compound	symmetry	case	theory	density of states within about 0.4 eV of the Fermi energy [states/eV per atom]
CCrMoN	P-6m2	substitutional Si on the C site, 1 in 8	PBEsol	0.426
Pt3SSe5	Cm	substitutional P on the Se site (site 5 of 5), 1 in 15	r²SCAN	0.175